Simulation summary

Within PBEsol on r2SCAN+rVV10 geometries, an unsupported slab model of β-Ga$_{2}$O$_{3}$(010) built from 10 cation layers of the C2/m crystal (Miller indices referred to a 12.2 × 3.0 × 5.8 Å cell, 10 H$_{2}$O adsorbed per 69 Å² surface cell on each side) (remark: not checked against measurements) is found to have an energy relative to the bulk β (C2/m) phase and free H2O at 0 K of -232.8 meV per cation.